Relaxed structures from a DFT study of interstitial Ag at the Cd core of the Frank partial of interstitial type in CdTe (F-43m)

They can include metastable forms and reference structures, such as a clean host or a free molecule. Learned potentials proposed many of the starting structures, and made any amorphous part.

Carriers that the clean core traps (312 Cd and 312 Te atoms, charge -2, net moment 2 μB), relaxed in r2SCAN:
624
Lattice="24.1519 -24.6526 0.0031 23.9229 24.6526 -0.1369 0 0 18.5481" pbc="T T T"
Cd 41.646 2.273 -0.107
Te 33.539 3.316 -0.064
Cd 28.021 4.232 -0.051
Cd 35.853 5.041 -0.061
Te 19.876 7.148 -0.054
Te 28.047 7.09 -0.085
Cd 22.588 8.013 -0.065
Cd 30.72 8.106 -0.108
Te 22.681 10.87 -0.089
Cd 25.37 11.796 -0.103
Cd 17.393 12.183 -0.071
Te 27.933 -15.612 -0.028
Cd 30.636 -14.775 -0.025
Te 14.694 -12.548 -0.002
Te 30.628 -11.947 -0.03
Te 22.635 -11.825 -0.03
Cd 17.252 -11.26 -0.017
Cd 33.399 -11.34 -0.041
Cd 25.306 -10.849 -0.032
Te 33.35 -8.481 -0.034
Te 17.356 -8.417 -0.019
Cd 12.063 -8.172 0.019
Te 25.336 -8.007 -0.033
Cd 36.131 -7.949 -0.018
Cd 19.927 -7.159 -0.028
Cd 28.041 -7.109 -0.031
Te 12.221 -5.359 0.021
Cd 6.774 -5.092 0.013
Te 36.077 -5.065 0.022
Te 19.955 -4.301 -0.028
Te 28.095 -4.256 -0.028
Cd 30.835 -3.426 -0.02
Cd 22.626 -3.299 -0.03
Te 6.713 -2.279 0.006
Cd 4.062 -1.377 -0.006
Te 30.851 -0.538 0.009
Te 22.606 -0.443 -0.036
Cd 17.043 0.346 -0.034
Cd 33.578 0.351 -0.014
Cd 25.322 0.464 -0.024
Te 3.933 1.44 -0.007
Te 16.997 3.342 -0.001
Te 25.302 3.317 -0.047
Cd 19.709 4.26 -0.035
Te 11.841 8.514 0.029
Cd 14.672 8.744 -0.048
Te 14.62 11.638 -0.039
Cd 11.854 5.707 0.211
Cd 37.731 1.981 1.095
Cd 40.495 -1.375 2.009
Te 43.116 -2.338 2.113
Cd 13.627 -1.011 2.075
Te 8.084 1.575 2.11
Cd 45.487 2.394 2.131
Cd 24.127 23.231 2.148
Te 40.237 -5.8 2.183
Cd 42.99 -5.145 2.168
Te 16.012 -4.7 2.243
Cd 8.045 -1.215 2.238
Te 40.346 1.409 2.208
Cd 5.396 2.41 2.214
Cd 32.128 4.278 2.249
Te 37.396 4.518 2.239
Cd 39.962 5.757 2.152
Te 23.974 7.082 2.249
Te 32.104 7.179 2.211
Cd 26.671 8.019 2.235
Cd 34.562 8.674 2.157
Te 26.736 10.87 2.213
Te 18.635 11.074 2.246
Te 34.691 11.517 2.179
Cd 21.36 11.861 2.228
Cd 29.4 11.895 2.197
Te 21.407 14.702 2.201
Te 29.462 14.747 2.184
Cd 24.096 15.603 2.192
Cd 16.08 16.034 2.218
Cd 32.05 15.962 2.178
Te 24.101 18.436 2.167
Cd 26.755 19.421 2.171
Te 24.192 -23.254 2.277
Te 21.391 -19.443 2.292
Cd 24.02 -18.422 2.288
Te 16.015 -16.079 2.308
Te 31.93 -15.745 2.286
Te 23.967 -15.594 2.29
Cd 18.611 -14.909 2.294
Cd 26.632 -14.636 2.286
Te 34.681 -12.325 2.305
Te 18.657 -12.077 2.296
Cd 13.298 -11.779 2.321
Te 26.633 -11.802 2.288
Cd 21.267 -10.925 2.289
Cd 29.342 -10.941 2.29
Te 37.423 -9.039 2.295
Te 13.442 -8.948 2.345
Te 21.307 -8.079 2.287
Te 29.358 -8.099 2.289
Cd 15.948 -7.549 2.278
Cd 32.11 -7.365 2.286
Cd 23.976 -7.077 2.287
Te 8.231 -5.866 2.301
Cd 10.815 -4.597 2.339
Te 32.132 -4.493 2.298
Te 24.019 -4.228 2.283
Cd 18.549 -3.382 2.291
Cd 26.724 -3.313 2.291
Te 2.836 -2.399 2.319
Te 34.876 -0.886 2.35
Te 18.498 -0.503 2.292
Te 26.74 -0.458 2.292
Cd 29.464 0.437 2.323
Cd 21.188 0.484 2.28
Te 21.155 3.345 2.282
Te 29.431 3.302 2.27
Te 12.827 4.076 2.261
Cd 23.885 4.228 2.274
Cd 15.597 4.557 2.266
Te 5.065 5.224 2.276
Cd 7.737 6.088 2.272
Te 15.819 7.497 2.279
Cd 18.561 8.204 2.26
Cd 10.549 9.497 2.349
Cd 13.341 12.738 2.28
Cd 34.915 -3.828 2.358
Te 10.855 -1.769 2.458
Cd 37.064 0.019 3.984
Te 39.044 -2.048 4.335
Cd 44.389 -1.416 4.443
Cd 25.498 -22.235 4.548
Cd 38.906 -4.836 4.501
Te 3.985 1.447 4.491
Te 44.286 1.392 4.464
Te 41.39 5.07 4.48
Cd 11.859 5.484 4.5
Te 35.963 7.907 4.477
Cd 30.722 8.107 4.53
Cd 38.496 9.259 4.492
Te 22.685 10.87 4.543
Te 30.767 10.979 4.517
Cd 25.374 11.801 4.528
Cd 33.301 12.32 4.5
Te 25.43 14.645 4.507
Te 17.369 15.007 4.537
Cd 28.092 15.645 4.499
Cd 20.113 15.707 4.518
Te 20.128 18.529 4.487
Te 28.103 18.482 4.479
Cd 22.812 19.418 4.489
Te 22.863 22.247 4.467
Te 25.305 -19.408 4.599
Cd 20.08 -18.526 4.617
Cd 27.952 -18.44 4.596
Te 20.009 -15.713 4.616
Te 27.93 -15.615 4.6
Cd 30.632 -14.78 4.596
Cd 22.641 -14.655 4.61
Te 14.703 -12.556 4.632
Te 30.628 -11.95 4.608
Te 22.633 -11.821 4.611
Cd 33.393 -11.317 4.632
Cd 17.253 -11.248 4.607
Cd 25.306 -10.849 4.608
Te 9.508 -9.497 4.639
Te 33.35 -8.466 4.613
Te 17.347 -8.404 4.592
Te 25.336 -8.006 4.607
Cd 36.134 -7.946 4.619
Cd 19.927 -7.171 4.606
Cd 28.041 -7.108 4.609
Cd 6.797 -5.07 4.592
Te 19.966 -4.313 4.593
Te 28.094 -4.255 4.612
Cd 14.683 -3.903 4.619
Cd 30.835 -3.428 4.615
Cd 22.632 -3.3 4.598
Te 6.828 -2.249 4.579
Cd 4.157 -1.368 4.606
Te 30.848 -0.539 4.649
Te 22.618 -0.446 4.591
Cd 17.072 0.431 4.612
Cd 33.574 0.354 4.629
Cd 25.332 0.464 4.607
Cd 41.634 2.27 4.563
Cd 9.024 2.377 4.65
Te 25.306 3.317 4.593
Te 33.539 3.318 4.572
Te 16.965 3.377 4.591
Cd 28.025 4.233 4.588
Cd 19.7 4.261 4.595
Cd 35.849 5.054 4.577
Te 9.015 5.187 4.596
Te 19.875 7.148 4.577
Te 28.048 7.09 4.555
Cd 22.589 8.013 4.562
Te 11.832 8.358 4.598
Cd 14.643 8.725 4.605
Te 14.598 11.615 4.597
Cd 17.373 12.166 4.559
Cd 12.042 -8.141 4.657
Te 12.156 -5.318 4.714
Te 36.079 -5.062 4.663
Te 14.567 -1.057 4.66
Cd 11.478 -1.031 5.086
Te 11.726 1.775 5.219
Cd 37.712 1.991 5.654
Cd 40.483 -1.377 6.653
Te 40.226 -5.807 6.819
Cd 42.978 -5.151 6.807
Te 43.102 -2.343 6.758
Cd 45.568 2.385 6.76
Cd 39.949 5.759 6.79
Te 32.104 7.179 6.848
Cd 34.562 8.674 6.8
Te 34.692 11.515 6.817
Cd 29.39 11.882 6.835
Te 21.424 14.725 6.836
Te 29.439 14.731 6.823
Cd 24.116 15.617 6.826
Cd 32.021 15.945 6.817
Te 24.129 18.448 6.801
Cd 26.788 19.433 6.8
Cd 24.157 23.247 6.765
Te 24.285 -23.233 6.9
Te 21.402 -19.452 6.928
Te 29.217 -19.392 6.922
Cd 24.025 -18.426 6.917
Te 16.01 -16.077 6.949
Te 31.921 -15.728 6.922
Te 23.974 -15.598 6.925
Cd 18.603 -14.899 6.929
Cd 26.641 -14.644 6.924
Te 34.685 -12.401 6.925
Te 18.647 -12.065 6.93
Cd 13.3 -11.785 6.947
Te 26.635 -11.808 6.925
Cd 21.261 -10.924 6.929
Cd 29.34 -10.942 6.925
Te 37.414 -9.05 6.932
Te 21.302 -8.076 6.927
Te 29.363 -8.099 6.926
Cd 15.969 -7.604 6.93
Cd 32.112 -7.347 6.931
Cd 23.971 -7.074 6.924
Te 8.134 -5.892 6.945
Te 16.087 -4.76 6.911
Te 32.141 -4.477 6.936
Te 24.011 -4.224 6.923
Cd 18.59 -3.37 6.911
Cd 26.718 -3.313 6.929
Te 2.873 -2.383 6.913
Te 18.533 -0.499 6.907
Te 26.733 -0.458 6.933
Cd 21.212 0.486 6.906
Te 7.631 1.413 6.862
Te 40.295 1.404 6.852
Cd 5.042 2.449 6.894
Te 21.149 3.346 6.913
Te 29.431 3.301 6.908
Cd 23.878 4.23 6.907
Cd 32.13 4.277 6.887
Te 37.391 4.501 6.87
Cd 7.76 6.115 6.918
Te 23.963 7.083 6.886
Te 15.899 7.565 6.914
Cd 26.663 8.015 6.871
Cd 18.627 8.269 6.898
Cd 10.567 9.387 6.92
Te 26.726 10.865 6.85
Te 18.665 11.125 6.881
Cd 21.392 11.888 6.862
Cd 13.332 12.728 6.92
Cd 16.072 16.025 6.854
Te 13.444 -8.955 6.962
Cd 10.672 -4.589 7.025
Cd 34.925 -3.807 6.996
Cd 8.077 -1.376 6.96
Te 34.909 -0.862 6.984
Cd 29.457 0.435 6.962
Cd 15.811 4.58 6.96
Te 13.008 4.829 7.038
Te 10.729 -1.866 7.574
Te 11.908 1.862 7.979
Cd 37.069 0.037 8.674
Te 14.562 -0.957 8.819
Cd 9.273 2.424 8.887
Te 39.038 -2.052 8.98
Cd 38.905 -4.84 9.142
Cd 44.409 -1.418 9.071
Te 44.298 1.392 9.068
Te 41.393 5.071 9.109
Te 35.967 7.898 9.114
Cd 38.492 9.266 9.132
Cd 33.3 12.322 9.135
Te 25.421 14.64 9.149
Cd 28.083 15.636 9.144
Te 20.136 18.536 9.12
Te 28.08 18.47 9.131
Cd 22.821 19.425 9.114
Te 22.888 22.253 9.083
Te 25.297 -19.399 9.243
Cd 20.083 -18.524 9.245
Cd 27.946 -18.436 9.244
Te 20.008 -15.712 9.245
Te 27.933 -15.612 9.246
Cd 30.636 -14.775 9.249
Cd 22.642 -14.659 9.242
Te 30.628 -11.947 9.244
Te 22.635 -11.825 9.244
Cd 33.399 -11.34 9.233
Cd 25.306 -10.849 9.242
Te 33.35 -8.481 9.24
Te 25.336 -8.007 9.241
Cd 19.927 -7.159 9.246
Cd 28.041 -7.109 9.243
Te 19.956 -4.301 9.246
Te 28.095 -4.256 9.246
Cd 14.674 -3.783 9.162
Cd 22.626 -3.299 9.244
Te 22.606 -0.443 9.238
Cd 17.043 0.346 9.24
Cd 25.322 0.464 9.25
Cd 41.646 2.273 9.166
Te 25.302 3.317 9.227
Te 33.539 3.316 9.21
Cd 28.021 4.232 9.223
Cd 19.709 4.26 9.239
Cd 35.853 5.04 9.213
Te 9.051 5.207 9.229
Te 19.876 7.148 9.22
Te 28.047 7.09 9.189
Cd 22.588 8.013 9.209
Cd 30.72 8.106 9.166
Cd 14.672 8.744 9.226
Te 22.681 10.87 9.185
Te 30.767 10.978 9.153
Te 14.62 11.638 9.235
Cd 25.37 11.796 9.171
Cd 17.393 12.183 9.203
Te 17.379 15.021 9.175
Cd 20.124 15.715 9.155
Cd 25.459 -22.223 9.264
Te 14.694 -12.548 9.272
Cd 17.252 -11.26 9.257
Te 9.512 -9.498 9.267
Te 17.356 -8.417 9.255
Cd 12.063 -8.172 9.293
Cd 36.131 -7.949 9.256
Te 12.221 -5.359 9.295
Cd 6.774 -5.092 9.287
Te 36.077 -5.064 9.296
Cd 30.835 -3.426 9.254
Te 6.713 -2.279 9.281
Cd 4.062 -1.377 9.268
Te 30.851 -0.538 9.283
Cd 33.578 0.351 9.26
Te 3.933 1.44 9.267
Te 16.997 3.342 9.273
Te 11.841 8.514 9.303
Cd 11.854 5.707 9.485
Cd 37.732 1.98 10.369
Cd 40.495 -1.375 11.283
Cd 13.627 -1.011 11.349
Cd 42.99 -5.145 11.442
Te 43.117 -2.338 11.387
Te 8.084 1.575 11.384
Cd 45.487 2.394 11.405
Cd 39.962 5.757 11.427
Cd 34.562 8.674 11.431
Te 24.101 18.436 11.441
Cd 26.755 19.421 11.445
Cd 24.127 23.23 11.422
Te 40.237 -5.8 11.457
Te 16.012 -4.7 11.517
Cd 8.045 -1.215 11.512
Te 40.347 1.409 11.482
Cd 5.395 2.41 11.488
Te 29.431 3.302 11.544
Te 12.827 4.076 11.535
Cd 23.885 4.228 11.548
Cd 32.128 4.278 11.523
Te 37.397 4.518 11.513
Cd 15.597 4.557 11.54
Te 5.065 5.224 11.55
Cd 7.737 6.088 11.546
Te 23.974 7.082 11.523
Te 32.104 7.179 11.485
Cd 26.671 8.019 11.509
Cd 18.561 8.204 11.535
Te 26.736 10.87 11.487
Te 18.635 11.074 11.52
Te 34.691 11.517 11.453
Cd 21.36 11.861 11.502
Cd 29.4 11.895 11.472
Te 21.407 14.702 11.475
Te 29.462 14.747 11.458
Cd 24.096 15.603 11.466
Cd 16.08 16.034 11.492
Cd 32.05 15.962 11.452
Te 24.192 -23.254 11.551
Te 21.391 -19.443 11.566
Cd 24.02 -18.422 11.562
Te 16.015 -16.079 11.583
Te 31.93 -15.744 11.56
Te 23.967 -15.594 11.564
Cd 18.611 -14.91 11.569
Cd 26.632 -14.636 11.56
Te 34.681 -12.325 11.579
Te 18.657 -12.077 11.57
Cd 13.298 -11.779 11.595
Te 26.633 -11.802 11.563
Cd 21.267 -10.925 11.563
Cd 29.342 -10.941 11.564
Te 37.423 -9.039 11.569
Te 13.442 -8.948 11.619
Te 21.307 -8.079 11.561
Te 29.358 -8.1 11.563
Cd 15.948 -7.549 11.552
Cd 32.11 -7.366 11.56
Cd 23.976 -7.077 11.561
Te 8.231 -5.866 11.575
Cd 10.815 -4.597 11.613
Te 32.132 -4.493 11.572
Te 24.019 -4.228 11.557
Cd 34.915 -3.827 11.632
Cd 18.549 -3.382 11.565
Cd 26.724 -3.313 11.565
Te 2.836 -2.399 11.593
Te 34.876 -0.886 11.624
Te 18.498 -0.503 11.566
Te 26.74 -0.458 11.566
Cd 29.464 0.437 11.597
Cd 21.188 0.484 11.554
Te 21.155 3.345 11.556
Te 15.819 7.497 11.553
Cd 10.549 9.497 11.623
Cd 13.341 12.738 11.554
Te 10.855 -1.769 11.732
Cd 37.064 0.02 13.258
Te 39.044 -2.048 13.609
Cd 44.389 -1.416 13.718
Te 44.286 1.392 13.738
Te 22.863 22.247 13.741
Cd 25.498 -22.235 13.822
Cd 38.906 -4.836 13.775
Te 3.984 1.447 13.765
Cd 41.634 2.27 13.837
Te 33.539 3.318 13.846
Te 41.39 5.07 13.754
Cd 11.859 5.484 13.774
Te 28.048 7.09 13.829
Te 35.963 7.907 13.751
Cd 22.589 8.013 13.836
Cd 30.722 8.107 13.804
Cd 38.496 9.259 13.766
Te 22.685 10.87 13.817
Te 30.767 10.979 13.791
Cd 25.374 11.801 13.803
Cd 17.373 12.166 13.833
Cd 33.301 12.32 13.774
Te 25.43 14.645 13.781
Te 17.369 15.007 13.811
Cd 28.092 15.645 13.773
Cd 20.113 15.707 13.792
Te 20.128 18.529 13.761
Te 28.103 18.482 13.753
Cd 22.812 19.418 13.763
Te 25.305 -19.408 13.873
Cd 20.08 -18.526 13.891
Cd 27.952 -18.44 13.87
Te 20.009 -15.713 13.89
Te 27.93 -15.615 13.874
Cd 30.632 -14.78 13.87
Cd 22.641 -14.655 13.884
Te 14.703 -12.556 13.906
Te 30.628 -11.95 13.882
Te 22.633 -11.822 13.885
Cd 33.393 -11.317 13.907
Cd 17.253 -11.248 13.881
Cd 25.306 -10.849 13.882
Te 9.508 -9.497 13.913
Te 33.35 -8.466 13.887
Te 17.347 -8.404 13.866
Cd 12.042 -8.141 13.931
Te 25.336 -8.006 13.881
Cd 36.134 -7.946 13.893
Cd 19.927 -7.171 13.88
Cd 28.041 -7.108 13.883
Cd 6.797 -5.07 13.867
Te 36.079 -5.062 13.937
Te 19.966 -4.313 13.867
Te 28.094 -4.255 13.886
Cd 14.683 -3.903 13.892
Cd 30.835 -3.428 13.889
Cd 22.632 -3.3 13.872
Te 6.828 -2.249 13.853
Cd 4.157 -1.368 13.88
Te 14.567 -1.057 13.934
Te 30.847 -0.539 13.923
Te 22.618 -0.446 13.865
Cd 17.072 0.431 13.886
Cd 33.573 0.354 13.903
Cd 25.331 0.464 13.881
Cd 9.024 2.377 13.924
Te 25.306 3.317 13.867
Te 16.965 3.377 13.865
Cd 28.025 4.233 13.862
Cd 19.7 4.261 13.869
Cd 35.849 5.054 13.851
Te 9.015 5.187 13.87
Te 19.875 7.148 13.851
Te 11.832 8.358 13.872
Cd 14.643 8.725 13.879
Te 14.598 11.615 13.871
Te 12.156 -5.318 13.988
Cd 11.478 -1.03 14.361
Te 11.725 1.776 14.494
Cd 37.712 1.99 14.928
Cd 40.482 -1.377 15.927
Te 43.101 -2.343 16.032
Cd 45.568 2.385 16.034
Cd 24.157 23.247 16.039
Te 40.226 -5.807 16.093
Cd 42.978 -5.151 16.081
Te 7.63 1.413 16.136
Te 40.295 1.404 16.126
Te 37.391 4.501 16.144
Cd 39.949 5.759 16.064
Te 32.104 7.179 16.122
Cd 26.663 8.015 16.146
Cd 34.562 8.674 16.074
Te 26.726 10.865 16.124
Te 34.692 11.515 16.091
Cd 21.392 11.888 16.136
Cd 29.39 11.882 16.109
Te 21.424 14.725 16.11
Te 29.439 14.731 16.097
Cd 24.116 15.617 16.1
Cd 32.021 15.945 16.091
Cd 16.072 16.025 16.128
Te 24.129 18.448 16.075
Cd 26.788 19.433 16.074
Te 24.285 -23.233 16.174
Te 21.402 -19.452 16.202
Te 29.217 -19.392 16.197
Cd 24.025 -18.426 16.191
Te 16.01 -16.077 16.223
Te 31.921 -15.728 16.196
Te 23.974 -15.598 16.199
Cd 18.603 -14.899 16.204
Cd 26.641 -14.644 16.198
Te 34.685 -12.402 16.199
Te 18.647 -12.065 16.204
Cd 13.3 -11.785 16.221
Te 26.634 -11.808 16.199
Cd 21.261 -10.924 16.203
Cd 29.34 -10.942 16.199
Te 37.414 -9.05 16.206
Te 13.444 -8.955 16.236
Te 21.302 -8.076 16.201
Te 29.363 -8.099 16.2
Cd 15.969 -7.605 16.204
Cd 32.112 -7.347 16.204
Cd 23.971 -7.074 16.198
Te 8.134 -5.892 16.219
Te 16.087 -4.76 16.185
Te 32.141 -4.477 16.21
Te 24.011 -4.224 16.197
Cd 18.59 -3.37 16.185
Cd 26.718 -3.313 16.203
Te 2.873 -2.383 16.187
Cd 8.077 -1.376 16.234
Te 18.533 -0.499 16.181
Te 26.732 -0.458 16.207
Cd 29.457 0.435 16.236
Cd 21.212 0.486 16.18
Cd 5.042 2.449 16.168
Te 21.149 3.346 16.187
Te 29.431 3.301 16.182
Cd 23.878 4.23 16.181
Cd 32.129 4.277 16.161
Cd 15.811 4.58 16.234
Cd 7.76 6.115 16.192
Te 23.963 7.083 16.16
Te 15.899 7.565 16.188
Cd 18.628 8.269 16.172
Cd 10.567 9.387 16.194
Te 18.665 11.125 16.155
Cd 13.332 12.728 16.194
Cd 10.672 -4.589 16.299
Cd 34.925 -3.807 16.269
Te 34.908 -0.863 16.258
Te 13.008 4.83 16.312
Te 10.729 -1.866 16.848
Te 11.908 1.862 17.253
Cd 37.068 0.037 17.947
Te 14.563 -0.957 18.094
Cd 9.273 2.424 18.161
Te 39.037 -2.052 18.254
Cd 44.409 -1.418 18.345
Te 44.297 1.392 18.342
Cd 38.905 -4.84 18.416
Cd 14.674 -3.784 18.436
Te 41.393 5.071 18.383
Te 35.967 7.898 18.388
Cd 38.492 9.266 18.406
Te 30.767 10.978 18.427
Cd 33.3 12.322 18.41
Te 25.421 14.64 18.423
Te 17.379 15.021 18.449
Cd 28.083 15.636 18.418
Cd 20.124 15.715 18.429
Te 20.136 18.536 18.394
Te 28.08 18.47 18.405
Cd 22.821 19.425 18.388
Te 22.887 22.254 18.357
Cd 25.459 -22.223 18.538
Te 25.297 -19.398 18.517
Cd 20.083 -18.524 18.519
Cd 27.946 -18.436 18.518
Te 20.008 -15.712 18.519
Cd 22.642 -14.659 18.516
Te 9.512 -9.498 18.541
Te 9.051 5.207 18.503
